Relaxed structures from a DFT study of AlMe2(OiPr) adsorbed on 4H-SiC(0001), with one H on each top Si atom

They can include metastable forms and reference structures, such as a clean host or a free molecule. Learned potentials proposed many of the starting structures, and made any amorphous part.

A slab (AlC53H37OSi48), relaxed in r2SCAN+rVV10 with the first 36 atoms held:
140
Lattice="10.6518 0 0 -5.3259 9.2248 0 0 0 35" pbc="T T F"
H 0 0 5
H 5.326 0 5
H 2.663 1.537 5
H 7.989 1.537 5
H 0 3.075 5
H 5.326 3.075 5
H -2.663 4.612 5
H 2.663 4.612 5
H 0 6.15 5
H 5.326 6.15 5
H -2.663 7.687 5
H 2.663 7.687 5
C 0 0 6.098
C 5.326 0 6.098
C 2.663 1.537 6.098
C 7.989 1.537 6.098
C 0 3.075 6.098
C 5.326 3.075 6.098
C -2.663 4.612 6.098
C 2.663 4.612 6.098
C 0 6.15 6.098
C 5.326 6.15 6.098
C -2.663 7.687 6.098
C 2.663 7.687 6.098
Si 3.551 0 6.729
Si 8.877 0 6.729
Si 0.888 1.537 6.729
Si 6.213 1.537 6.729
Si -1.775 3.075 6.729
Si 3.551 3.075 6.729
Si 0.888 4.612 6.729
Si 6.213 4.612 6.729
Si -1.775 6.15 6.729
Si 3.551 6.15 6.729
Si -4.438 7.687 6.729
Si 0.888 7.687 6.729
C 3.551 0 8.617
C 8.876 0 8.617
C 0.888 1.537 8.617
C 6.213 1.537 8.617
C -1.775 3.075 8.617
C 3.551 3.075 8.617
C 0.888 4.612 8.617
C 6.213 4.612 8.617
C -1.775 6.15 8.617
C 3.551 6.15 8.617
C -4.438 7.687 8.617
C 0.888 7.687 8.617
Si 0 0 9.246
Si 5.326 0 9.246
Si 2.663 1.537 9.245
Si 7.989 1.537 9.246
Si 0 3.075 9.246
Si 5.326 3.075 9.246
Si -2.663 4.612 9.245
Si 2.663 4.613 9.246
Si 0 6.15 9.246
Si 5.326 6.15 9.246
Si -2.663 7.687 9.246
Si 2.663 7.687 9.247
C 0 0 11.129
C 5.326 -0.001 11.129
C 2.663 1.537 11.127
C 7.988 1.538 11.13
C 0 3.075 11.129
C 5.326 3.075 11.13
C -2.663 4.612 11.129
C 2.663 4.613 11.129
C 0 6.15 11.13
C 5.326 6.15 11.129
C -2.663 7.687 11.13
C 2.663 7.687 11.13
Si 1.775 0.001 11.763
Si 7.101 0 11.765
Si -0.888 1.537 11.763
Si 4.438 1.537 11.762
Si 1.776 3.075 11.762
Si 7.101 3.075 11.763
Si -0.887 4.612 11.762
Si 4.438 4.613 11.765
Si -3.551 6.15 11.763
Si 1.775 6.15 11.765
Si -0.888 7.688 11.765
Si 4.438 7.687 11.765
C 1.774 0.001 13.653
C 7.102 0.001 13.658
C -0.888 1.536 13.654
C 4.438 1.537 13.652
C 1.776 3.075 13.653
C 7.101 3.075 13.659
C -0.887 4.612 13.657
C 4.437 4.613 13.656
C -3.551 6.149 13.655
C 1.775 6.15 13.658
C -0.888 7.688 13.658
C 4.439 7.687 13.658
Si 0.001 0 14.275
Si 5.326 0.002 14.273
Si 2.663 1.537 14.272
Si 7.99 1.537 14.274
Si 0.003 3.072 14.27
Si 5.322 3.074 14.273
Si -2.662 4.614 14.257
Si 2.662 4.611 14.274
Si 5.325 6.149 14.277
Si 0 6.151 14.274
Si -2.665 7.689 14.275
Si 2.663 7.687 14.275
H 0.002 0.004 15.765
H 5.327 0.011 15.764
H 2.665 1.541 15.762
H 7.991 1.542 15.766
H 0.007 3.067 15.757
H 5.316 3.067 15.76
H -2.657 4.614 15.763
H 2.661 4.609 15.765
H -0.004 6.144 15.766
H 5.332 6.15 15.766
H -2.681 7.68 15.759
H 2.661 7.688 15.766
H -1.045 7.701 17.352
H -3.1 9.062 17.715
H -0.046 4.285 17.881
H 5.555 4.625 17.851
H -1.009 2.811 18.019
H 6.306 3.03 17.986
Al -2.554 4.864 18.191
O -2.537 6.563 18.175
C -1.607 7.618 18.296
C -0.906 3.836 18.384
C 6.336 4.056 18.36
H 3.63 0.546 18.534
C -2.372 8.913 18.514
H -0.043 6.446 19.232
H -0.647 3.766 19.447
H 6.056 4.015 19.418
C -0.613 7.357 19.417
H 0.092 8.186 19.512
H -2.913 8.87 19.461
H -1.144 7.25 20.367

A slab (AlC53H37OSi48), relaxed in r2SCAN+rVV10 with the first 36 atoms held:
140
Lattice="10.6518 0 0 -5.3259 9.2248 0 0 0 35" pbc="T T F"
H 0 0 5
H 5.326 0 5
H 2.663 1.537 5
H 7.989 1.537 5
H 0 3.075 5
H 5.326 3.075 5
H -2.663 4.612 5
H 2.663 4.612 5
H 0 6.15 5
H 5.326 6.15 5
H -2.663 7.687 5
H 2.663 7.687 5
C 0 0 6.098
C 5.326 0 6.098
C 2.663 1.537 6.098
C 7.989 1.537 6.098
C 0 3.075 6.098
C 5.326 3.075 6.098
C -2.663 4.612 6.098
C 2.663 4.612 6.098
C 0 6.15 6.098
C 5.326 6.15 6.098
C -2.663 7.687 6.098
C 2.663 7.687 6.098
Si 3.551 0 6.729
Si 8.877 0 6.729
Si 0.888 1.537 6.729
Si 6.213 1.537 6.729
Si -1.775 3.075 6.729
Si 3.551 3.075 6.729
Si 0.888 4.612 6.729
Si 6.213 4.612 6.729
Si -1.775 6.15 6.729
Si 3.551 6.15 6.729
Si -4.438 7.687 6.729
Si 0.888 7.687 6.729
C 3.551 0 8.617
C 8.877 0 8.617
C 0.888 1.537 8.617
C 6.214 1.537 8.617
C -1.775 3.075 8.617
C 3.551 3.075 8.617
C 0.888 4.612 8.617
C 6.214 4.612 8.617
C -1.775 6.15 8.617
C 3.551 6.15 8.617
C -4.438 7.687 8.617
C 0.888 7.687 8.617
Si 0 0 9.246
Si 5.327 0 9.246
Si 2.663 1.537 9.245
Si 7.989 1.537 9.246
Si 0 3.075 9.246
Si 5.326 3.075 9.246
Si -2.663 4.612 9.246
Si 2.663 4.612 9.246
Si 0 6.149 9.246
Si 5.326 6.15 9.246
Si -2.663 7.687 9.246
Si 2.663 7.687 9.247
C 0 0 11.129
C 5.327 0 11.128
C 2.663 1.537 11.128
C 7.989 1.537 11.129
C 0 3.075 11.13
C 5.326 3.075 11.129
C -2.663 4.612 11.13
C 2.663 4.613 11.129
C 0.001 6.149 11.13
C 5.326 6.15 11.13
C -2.663 7.687 11.129
C 2.663 7.687 11.131
Si 1.776 0 11.764
Si 7.101 0 11.765
Si -0.887 1.537 11.763
Si 4.438 1.536 11.762
Si 1.776 3.075 11.763
Si 7.101 3.074 11.762
Si -0.887 4.612 11.765
Si 4.438 4.612 11.764
Si 1.776 6.149 11.766
Si -3.55 6.15 11.763
Si -0.886 7.687 11.763
Si 4.439 7.687 11.766
C 1.776 0 13.655
C 7.102 0 13.659
C -0.888 1.537 13.654
C 4.438 1.536 13.652
C 1.777 3.075 13.653
C 7.101 3.074 13.656
C -0.888 4.612 13.661
C 4.438 4.612 13.655
C 1.775 6.149 13.658
C -3.55 6.15 13.657
C -0.885 7.688 13.652
C 4.439 7.687 13.659
Si 0.001 0.002 14.273
Si 5.325 0 14.274
Si 2.664 1.537 14.273
Si 7.991 1.537 14.274
Si 0.003 3.072 14.273
Si 5.322 3.072 14.27
Si 2.663 4.611 14.275
Si 7.987 4.612 14.257
Si 5.326 6.148 14.274
Si 0 6.153 14.277
Si -2.658 7.689 14.275
Si 2.663 7.687 14.276
H -0.003 0.011 15.763
H 5.321 0.001 15.764
H 2.664 1.541 15.763
H 7.992 1.545 15.765
H 0.01 3.066 15.76
H 5.32 3.066 15.756
H 2.664 4.609 15.765
H 7.978 4.609 15.763
H 5.329 6.14 15.766
H -0.005 6.158 15.767
H -2.643 7.68 15.759
H 2.665 7.687 15.767
H -4.323 7.723 17.328
H -0.298 4.624 17.835
H -2.261 9.041 17.775
H 5.307 4.232 17.885
H 6.288 2.772 18.035
H -1.034 3.022 17.984
Al 7.812 4.842 18.183
O -2.869 6.54 18.15
C -3.785 7.604 18.282
C 6.174 3.8 18.389
C -1.071 4.051 18.351
H 1.654 0.522 18.586
C -3.008 8.88 18.554
H 5.263 6.426 19.142
H -0.786 4.019 19.409
C 5.84 7.324 19.369
H 5.919 3.738 19.454
H 5.144 8.16 19.471
H -2.488 8.802 19.512
H 6.345 7.181 20.329

A slab (AlC53H37OSi48), relaxed in r2SCAN+rVV10 with the first 36 atoms held:
140
Lattice="10.6518 0 0 -5.3259 9.2248 0 0 0 35" pbc="T T F"
H 0 0 5
H 5.326 0 5
H 2.663 1.537 5
H 7.989 1.537 5
H 0 3.075 5
H 5.326 3.075 5
H -2.663 4.612 5
H 2.663 4.612 5
H 0 6.15 5
H 5.326 6.15 5
H -2.663 7.687 5
H 2.663 7.687 5
C 0 0 6.098
C 5.326 0 6.098
C 2.663 1.537 6.098
C 7.989 1.537 6.098
C 0 3.075 6.098
C 5.326 3.075 6.098
C -2.663 4.612 6.098
C 2.663 4.612 6.098
C 0 6.15 6.098
C 5.326 6.15 6.098
C -2.663 7.687 6.098
C 2.663 7.687 6.098
Si 3.551 0 6.729
Si 8.877 0 6.729
Si 0.888 1.537 6.729
Si 6.213 1.537 6.729
Si -1.775 3.075 6.729
Si 3.551 3.075 6.729
Si 0.888 4.612 6.729
Si 6.213 4.612 6.729
Si -1.775 6.15 6.729
Si 3.551 6.15 6.729
Si -4.438 7.687 6.729
Si 0.888 7.687 6.729
C 3.551 0 8.617
C 8.877 0 8.617
C 0.888 1.537 8.617
C 6.213 1.537 8.617
C -1.775 3.075 8.617
C 3.55 3.075 8.617
C 0.887 4.612 8.617
C 6.213 4.612 8.617
C -1.776 6.15 8.616
C 3.55 6.15 8.617
C -4.438 7.687 8.617
C 0.887 7.687 8.617
Si 0 0 9.246
Si 5.326 0 9.247
Si 2.663 1.538 9.246
Si 7.989 1.537 9.246
Si 0 3.074 9.246
Si 5.326 3.075 9.246
Si -2.663 4.612 9.245
Si 2.663 4.612 9.246
Si 0 6.15 9.245
Si 5.325 6.15 9.245
Si -2.663 7.687 9.245
Si 2.663 7.687 9.246
C -0.001 0 11.129
C 5.326 0 11.131
C 2.663 1.538 11.13
C 7.989 1.537 11.13
C 0 3.074 11.13
C 5.325 3.074 11.128
C -2.664 4.612 11.128
C 2.662 4.611 11.13
C -0.001 6.15 11.129
C 5.325 6.15 11.128
C -2.663 7.687 11.128
C 2.662 7.687 11.129
Si 1.776 -0.001 11.764
Si 7.101 0 11.766
Si 4.438 1.537 11.765
Si 9.763 1.536 11.764
Si 1.775 3.074 11.765
Si 7.1 3.075 11.762
Si -0.889 4.613 11.761
Si 4.438 4.612 11.763
Si 1.774 6.149 11.762
Si -3.552 6.151 11.762
Si -0.888 7.687 11.765
Si 4.438 7.687 11.765
C 7.102 0 13.66
C 4.438 1.537 13.658
C 9.763 1.536 13.658
C 1.774 3.074 13.662
C 7.099 3.075 13.653
C -0.889 4.613 13.655
C 4.438 4.612 13.654
C 1.774 6.148 13.652
C -3.552 6.151 13.652
C -0.888 7.686 13.659
C 4.437 7.687 13.656
C -3.55 9.224 13.652
Si 5.326 0 14.276
Si 2.662 1.533 14.277
Si 7.987 1.54 14.273
Si -0.004 3.075 14.257
Si 5.325 3.075 14.274
Si 2.664 4.615 14.274
Si 7.984 4.614 14.268
Si 0.001 6.149 14.273
Si 5.325 6.149 14.273
Si -2.665 7.687 14.274
Si 2.662 7.684 14.272
Si -5.323 9.222 14.277
H 0.02 0.004 15.762
H 5.327 0 15.767
H 2.659 1.527 15.766
H 7.987 1.557 15.764
H -0.015 3.082 15.762
H 5.328 3.077 15.765
H 2.67 4.621 15.761
H 7.983 4.619 15.754
H 0.003 6.141 15.765
H 5.327 6.146 15.763
H -2.669 7.685 15.764
H 2.654 7.667 15.761
H 3.521 9.194 17.214
H 2.271 2.92 17.826
H 7.907 3.6 17.899
H 5.489 7.841 17.894
H 1.626 4.557 18.004
H -1.674 4.995 18.045
O -0.402 1.146 18.119
C 9.296 0.113 18.208
Al -0.277 2.837 18.176
C 1.533 3.526 18.355
C -1.848 3.975 18.397
H 3.989 7.206 18.595
C 4.68 8.051 18.595
H 7.653 1.362 18.868
C 8.18 0.459 19.181
H 2.128 8.871 19.244
H 1.824 3.525 19.412
H -2.089 4.048 19.464
H 5.113 8.148 19.594
H 8.592 0.627 20.18

A slab (AlC53H37OSi48), relaxed in r2SCAN+rVV10 with the first 36 atoms held:
140
Lattice="10.6518 0 0 -5.3259 9.2248 0 0 0 35" pbc="T T F"
H 0 0 5
H 5.326 0 5
H 2.663 1.537 5
H 7.989 1.537 5
H 0 3.075 5
H 5.326 3.075 5
H -2.663 4.612 5
H 2.663 4.612 5
H 0 6.15 5
H 5.326 6.15 5
H -2.663 7.687 5
H 2.663 7.687 5
C 0 0 6.098
C 5.326 0 6.098
C 2.663 1.537 6.098
C 7.989 1.537 6.098
C 0 3.075 6.098
C 5.326 3.075 6.098
C -2.663 4.612 6.098
C 2.663 4.612 6.098
C 0 6.15 6.098
C 5.326 6.15 6.098
C -2.663 7.687 6.098
C 2.663 7.687 6.098
Si 3.551 0 6.729
Si 8.877 0 6.729
Si 0.888 1.537 6.729
Si 6.213 1.537 6.729
Si -1.775 3.075 6.729
Si 3.551 3.075 6.729
Si 0.888 4.612 6.729
Si 6.213 4.612 6.729
Si -1.775 6.15 6.729
Si 3.551 6.15 6.729
Si -4.438 7.687 6.729
Si 0.888 7.687 6.729
C 3.551 0 8.617
C 8.877 0 8.617
C 0.888 1.537 8.617
C 6.214 1.537 8.617
C -1.775 3.075 8.617
C 3.551 3.075 8.617
C 0.888 4.612 8.617
C 6.214 4.612 8.617
C -1.775 6.15 8.617
C 3.551 6.15 8.617
C -4.438 7.687 8.617
C 0.888 7.687 8.617
Si 0 0 9.246
Si 5.326 0 9.246
Si 2.663 1.537 9.246
Si 7.989 1.537 9.246
Si 0 3.075 9.246
Si 5.326 3.074 9.246
Si -2.663 4.612 9.246
Si 2.663 4.612 9.245
Si 0 6.149 9.246
Si 5.326 6.149 9.245
Si -2.663 7.687 9.245
Si 2.663 7.687 9.246
C 0.001 0 11.129
C 5.326 -0.001 11.13
C 2.663 1.537 11.129
C 7.989 1.537 11.13
C 0 3.075 11.129
C 5.327 3.074 11.129
C -2.663 4.612 11.13
C 2.663 4.612 11.127
C 0 6.149 11.13
C 5.326 6.149 11.129
C -2.663 7.687 11.129
C 2.663 7.688 11.128
Si 1.776 0 11.763
Si 7.101 -0.001 11.765
Si -0.888 1.537 11.764
Si 4.439 1.537 11.765
Si 1.776 3.075 11.762
Si 7.101 3.074 11.765
Si -0.887 4.612 11.767
Si 4.438 4.611 11.762
Si -3.551 6.149 11.762
Si 1.776 6.149 11.763
Si -0.887 7.687 11.763
Si 4.438 7.688 11.763
C 1.776 0 13.659
C 7.101 -0.001 13.658
C -0.887 1.536 13.656
C 4.439 1.537 13.656
C 1.776 3.075 13.652
C 7.101 3.075 13.657
C -0.887 4.611 13.661
C 4.438 4.611 13.653
C 1.777 6.15 13.653
C 7.1 6.149 13.655
C -0.888 7.687 13.656
C 4.438 7.688 13.653
Si 5.326 0 14.277
Si 2.664 1.541 14.273
Si 7.989 1.537 14.275
Si 0.003 3.072 14.273
Si 5.325 3.075 14.274
Si -2.663 4.612 14.274
Si 2.663 4.612 14.272
Si 5.322 6.149 14.269
Si 0.004 6.151 14.277
Si -2.663 7.685 14.256
Si 2.663 7.685 14.275
Si 5.325 9.223 14.274
H 2.662 1.548 15.761
H 7.991 1.54 15.766
H 0.012 3.06 15.763
H 5.325 3.078 15.765
H 2.664 4.609 15.762
H 7.976 4.619 15.766
H 5.317 6.149 15.755
H 0.009 6.172 15.761
H -2.67 7.678 15.762
H 2.666 7.682 15.765
H -5.323 9.22 15.766
H -0.001 9.22 15.766
H -0.845 4.658 17.231
H 1.336 5.707 17.804
H 3.938 0.448 17.856
H 6.255 5.601 17.875
H 2.188 0.667 17.988
H 5.537 7.205 18.046
O -1.128 6.473 18.131
C -0.701 5.132 18.215
Al -2.55 7.397 18.179
C 3.039 0.091 18.362
C 6.351 6.56 18.389
H 1.176 4.095 18.528
C 0.784 5.115 18.536
H 8.084 4.328 18.972
C -1.509 4.347 19.237
H -1.155 3.316 19.301
H 3.15 0.347 19.422
H 0.957 5.549 19.524
H 6.171 6.365 19.453
H -1.406 4.805 20.225

The free adsorbate (AlC5H13O), relaxed in r2SCAN+rVV10:
20
AlC5H13O
Al -0.584 -1.323 -0.229
C -2.273 -2.223 0.09
H -3.008 -1.565 0.556
H -2.146 -3.093 0.741
H -2.707 -2.603 -0.839
C 0.984 -2.137 -1.053
H 0.826 -3.184 -1.318
H 1.853 -2.096 -0.389
H 1.276 -1.61 -1.967
C 0.995 1.626 1.581
C 0.564 1.243 0.175
C 0.091 2.45 -0.618
O -0.491 0.302 0.254
H 1.809 2.354 1.556
H 1.335 0.747 2.131
H 0.152 2.062 2.12
H 1.425 0.796 -0.346
H -0.213 2.153 -1.623
H -0.768 2.904 -0.121
H 0.882 3.197 -0.702
